Compound	Space group	Case	measured	Method	Remark	Result
InAlSb₂	P3m1, #156	lattice fixed to that of GaAlSb₂	-	r²SCAN	-	directionally averaged hole effective mass (harmonic mean) 0.185 mₑ
YScAlN3	C2/m	at 3 GPa	-	SCAN	-	directionally averaged hole effective mass (harmonic mean) 0.422 mₑ
BaSrZr₂O₆	Fm3̄m, #225	-	-	LDA	doubtful	directionally averaged hole effective mass (harmonic mean) 1.206 mₑ
10H-ZnS	P63mc	-	ZnS (phase not stated): hole mass = 0.59 m_e	PBE	-	directionally averaged hole effective mass (harmonic mean) 0.397 mₑ
MgSnO₂	P2₁/m, #11	+0.5% strain applied along the [010] axis	-	PBEsol	-	directionally averaged hole effective mass (harmonic mean) 1.206 mₑ; strain energy Es 0.002 meV/atom; uniaxial stress (+ tensile, − compressive) 0.201 GPa
InGaO₃	R3̄, #148	-	-	PBE	-	directionally averaged hole effective mass (harmonic mean) 1.772 mₑ
Mn₂SnMoO₇	Cm, #8	-2% biaxial strain parallel to (001)	-	LDA	doubtful: the gap is so narrow that the bands may be inverted	directionally averaged hole effective mass (harmonic mean) 1.656 mₑ
Ag₂H₆SeSO₁₀	P1, #1	-	-	rev-vdW-DF2	doubtful	directionally averaged hole effective mass (harmonic mean) 3.881 mₑ
In₂Al₂PSb₃	Pmm2, #25	-	-	PBE	doubtful: the gap is so narrow that the bands may be inverted	directionally averaged hole effective mass (harmonic mean) 0.063 mₑ
BiAsN2F2	C2/c	+3% shear strain between [001] and [010]	-	PBE+D3(BJ)	doubtful: the k-points may have missed a band edge, or a crossing of bands	directionally averaged hole effective mass (harmonic mean) 0.699 mₑ
Ge3Hf3N8	C2	-	-	PBE	-	directionally averaged hole effective mass (harmonic mean) 0.895 mₑ
Sr₃Nb₂O₈	R3̄m, #166	-	-	r²SCAN	doubtful	directionally averaged hole effective mass (harmonic mean) 2.307 mₑ
YInGa₂O₆	P3̄m1, #164	+3% biaxial strain parallel to (0001)	-	LDA	-	directionally averaged hole effective mass (harmonic mean) 1.930 mₑ
C	Fd3̄m, #227	-	hole mass = 0.75 m_e (diamond, 298 K)	r²SCAN	-	directionally averaged hole effective mass (harmonic mean) 0.318 mₑ
Sc₄InN₅	R3̄m, #166	-	-	WC	-	directionally averaged hole effective mass (harmonic mean) 0.382 mₑ
defect chalcopyrite CdGa₂Se₄	-	-	-	PBE+D3	-	directionally averaged hole effective mass (harmonic mean) 0.327 mₑ
MgZnSn2O6	R3	+0.75% biaxial strain in the (0001) plane	-	PBEsol	-	directionally averaged hole effective mass (harmonic mean) 2.021 mₑ; strain energy Es 1.370 meV/atom; avg. in-plane stress (+ = tension) 2.590 GPa
HgCl	I4/mmm	-2% biaxial strain in the (100) plane	-	r²SCAN	doubtful	directionally averaged hole effective mass (harmonic mean) 1.087 mₑ
ScInN₂	R3̄m, #166	-	-	r²SCAN	-	directionally averaged hole effective mass (harmonic mean) 0.424 mₑ
MgZnSSe	P3m1, #156	at p = 3 GPa	-	r²SCAN	-	directionally averaged hole effective mass (harmonic mean) 0.454 mₑ
Cu2AlGaO4	Imm2	-	-	LDA	doubtful	directionally averaged hole effective mass (harmonic mean) 2.218 mₑ
Zn₃S₂Se	P3m1, #156	+4.5% biaxial strain parallel to (0001)	-	PBE	-	directionally averaged hole effective mass (harmonic mean) 0.539 mₑ; strain energy Es 32.61 meV/atom; avg. in-plane stress (+ = tension) 5.157 GPa
In4AlN5	C2/m	+2% biaxial strain in the (001) plane, other dimensions held	-	PBEsol	doubtful: the gap is so narrow that the bands may be inverted	directionally averaged hole effective mass (harmonic mean) 0.633 mₑ
AlSb	-	-	hole mass = 0.4 m_e	RPBE	-	directionally averaged hole effective mass (harmonic mean) 0.186 mₑ
NaAgCuF₄	Pc, #7	-	-	LDA	doubtful	directionally averaged hole effective mass (harmonic mean) 5.023 mₑ
NaLiS₂	P6₃/mmc, #194	+0.8% strain applied along the [11̄00] axis	-	PBE	-	directionally averaged hole effective mass (harmonic mean) 0.737 mₑ
Sn₂CSiO₈	C2, #5	-	-	PBE	doubtful	directionally averaged hole effective mass (harmonic mean) 6.064 mₑ
Ga₃P₂N	Cc, #9	-	-	PBEsol	-	directionally averaged hole effective mass (harmonic mean) 0.266 mₑ
MgSnS₂	P4mm, #99	-	-	LDA	doubtful	directionally averaged hole effective mass (harmonic mean) 0.276 mₑ
CaAlGaSe₄	I4̄, #82	-	-	PBEsol	doubtful	directionally averaged hole effective mass (harmonic mean) 1.028 mₑ
CdZn₃SSe₃	R3m, #160	+2% axial strain along [11̄00] at fixed cross-section	-	revTPSS	-	directionally averaged hole effective mass (harmonic mean) 0.283 mₑ
Sc₂Ge₂Te₅	P3̄m1, #164	+0.5% strain applied along the [112̄0] axis	-	rev-vdW-DF2	doubtful	directionally averaged hole effective mass (harmonic mean) 0.609 mₑ